Calculated properties

With HSE06 at r2SCAN's lattice, we obtain for an aluminum–hydrogen defect pair (Al_Ga–H_i) in InGaZnO4 [No. 10] (ordered rows of Ga and Zn, defect charge +1, C1 (pseudo-Cs) symmetry) a H–O bond length at the defect of 0.965 Å, a d(H···O) from the defect H to the closest acceptor it faces of 2.116 Å and an average Al–O bond length over 3 bonds to the defect Al of 1.820 Å.
Calculations on the gas-phase dissociative electron attachment e⁻ + Ir(PMe3) → Ir⁻ + PMe3 with PBE0-D3(BJ)//ωB97X-D3(BJ) (remark: not checked against measurements) yield a thermodynamic threshold (T = 0 K) of 1.32 eV.
With r2SCAN on r2SCAN+rVV10 geometries, we obtain for a surface Si atom (bonded to 3 O, and to C of the adsorbate; 1.3 Å below the adsorbate-free surface's top heavy atom) beside reacted hexafluorobutadiene (inserted into a surface Si-O bond) on dehydrated amorphous SiO2 with strained, exposed Si sites and 1.4 free OH/nm² (adsorbate coverage of 0.69 per nm²) (remark: one small patch, and a learned potential made the glass; the surface is metastable, as it has a lower form; other products may be lower) a Si Bader charge (ground state) of 3.11 e and a Bader atomic charge q(Si) in the core-hole final state, hole charge counted of 2.97 e.
With PBEsol on HSE06 geometries, we obtain for a carbon–vacancy defect pair (C_Al–V_Al) in α-Al2O3 [No. 167] (charge state +3, total spin 5/2, approximate point group C1) a net spin magnetization summed over all Al sites of -0.04 electrons, a net spin magnetization summed over all C sites of 0.00 electrons and a net spin magnetization summed over all O sites of 5.04 electrons.
With PBE0-D3(BJ)//ωB97X-D3(BJ), we obtain for the dissociative (e,2e) ionization of gas-phase AlBr3(C2H4) to C2H4⁺ and neutral AlBr3 (remark: not checked against measurements) a thermodynamic threshold (T = 0 K) of 10.79 eV.
Calculations on a surface Ru atom (bonded to H and 9 Ru, and to P of the adsorbate; 0.1 Å above the adsorbate-free surface's top heavy atom; one of 3 alike) beside reacted PH3 (split into P (on Ru) and 3 × H (on Ru)) on adsorbate-free Ru(0001) (adsorbate coverage of 0.99 per nm²) with r2SCAN ΔSCF on r2SCAN+rVV10 geometries (remark: its lab check passed, but had no case like this; other products may be lower) yield a Ru 3d5/2 BE (vs. EF, one-point calibration to experiment) of 279.75 eV, a ΔEB(Ru 3d5/2) relative to the substrate line of -0.24 eV, a Ru 3d5/2 CLS in the initial-state approximation, relative to the substrate peak of -0.23 eV and a ΔBE_final(Ru 3d5/2) vs. substrate peak of -0.01 eV.
Calculations on N on O's site next to Si on Hf's site in monoclinic HfO2 [P21/c] (charge 0, spin 1/2, on the O site with 4 Hf at a mean 2.20 Å, about C1 symmetry, nucleus: O with 3 Hf at 2.06 to 2.15 Å, 2.39 Å from the atom with the most spin) with DFT-HSE06 (remark: this charge is never the stable one) yield an atomic p spin population ρp (PAW sphere) of 0.128 electrons.
With LC-ωPBE-D3(BJ)/SMD//B3LYP-D4 with no outer waters, we obtain for the aqueous equilibrium [ZrF2(OH)2(H2O)2] + HF + H2O ⇌ [ZrF3(OH)(H2O)4] (remark: not checked against measurements, and ωB97M-V/SMD's mean absolute error on binding constants is 8.1 log units) a log_10 K (25 °C) of 3.0.
Calculations on a C atom (in C14H17Ru; bonded to H, 2 C and Ru, and to Ir of the surface) of the adsorbed product of the step Ru(EtCp)2 → C14H17Ru* + H* (Ru(EtCp)2 dissociates at a C-H bond of an ethyl's CH3) on adsorbate-free Ir(111) (adsorbate coverage of 0.98 per nm²) with PBEsol ΔSCF on r2SCAN+rVV10 geometries (remark: its lab check passed, but had no case like this; the product may have lower forms) yield a C 1s BE (vs. EF, one-point calibration to experiment) of 284.63 eV.
With RPBE at r2SCAN's lattice, we obtain for a nitrogen–selenium defect pair (N_Si–Se_Si) in Si-I (q = 0, C3v) a ⟨d(N–Si)⟩ (defect N, 3 neighbors, 64-site cell, 1 k-point) of 1.848 Å.
With DFT-HSE06, we obtain for Y-doped wurtzite Al0.83Sc0.17N with Y on 16.7% of cation sites (fully relaxed Al32Sc8Y8N48 supercell, one special quasi-random structure) a basal-plane static dielectric constant at fixed strain of 9.80 and a κ33 (static, fixed strain) of 12.87.
Calculations on single Ga atom on suspended monolayer h-BN with a six-atom nanopore (one ring missing), 6 rim atoms each saturated by one H (at its most stable site) with r2SCAN+rVV10 yield a distance from the sheet's mid-plane of 2.17 Å, a Bader effective charge of Ga, positive for electron loss of 0.26 e, a site-projected moment of Ga (Hirshfeld scheme) of 0.53 Bohr magnetons, a total magnetisation of 1 Bohr magnetons, a nearest-neighbor Ga–N distance of 2.49 Å and a nearest-neighbor Ga–B distance of 2.50 Å.
Calculations on the reaction cyclo[C(CH2CH3)(O)CHCHCHCH]* → (EtCp)* + O* on Mo(110) with RPBE//rev-vdW-DF2 (remark: not checked against measurements) yield a reaction energy at infinite separation of the adsorbed species of -1.60 eV.
Calculations on a neutral Mo atom interacting with a neutral Pt atom in vacuum (lowest state found, head-on (180° c.m. scattering), c.m. energies) with scalar-relativistic PBE0 (remark: not checked against measurements; lacks spin-orbit coupling, which matters here) yield a closest-approach distance at 1 eV of 1.832 Å, a closest-approach distance at 3 eV of 1.758 Å, a closest-approach distance at 10 eV of 1.610 Å, a closest-approach distance at 30 eV of 1.419 Å and a closest-approach distance at 100 eV of 1.181 Å.
With r2SCAN on PBEsol geometries, we obtain for interstitial B at the dislocation whose line lies at 60° to its 1/2⟨110⟩ Burgers vector in Cu [No. 225] (slip vector 1/2⟨110⟩ on (111), line sense along ⟨110⟩, one defect per 7.6 Å of dislocation length) (remark: this method missed its lab check) a segregation energy to the dislocation, sign chosen so that positive means attraction of 0.78 eV.
Calculations on a C atom (bonded to H and 2 C, and to Si of the surface) of intact adsorbed acetylacetone (enol) on β-Si3N4 (0001) surface without adsorbates (adsorbate coverage of 0.67 per nm²) with r2SCAN on r2SCAN+rVV10 geometries (remark: the surface is metastable, as it has a lower form; at best metastable, as a reacted form is lower) yield a C Bader charge (ground state) of -0.51 e, a Bader atomic charge q(C) in the core-hole final state, hole charge counted of -1.31 e and a Bader electrons gained by the adsorbate upon core-hole creation (overestimates the charge transfer) of 0.36.
With ωB97M-V//ωB97X-D3(BJ), we obtain for the gas-phase dissociative electron attachment e⁻ + SiCpCl3 → SiCl3 + Cp⁻ (remark: not checked against measurements) a thermodynamic threshold (T = 0 K) of 1.46 eV.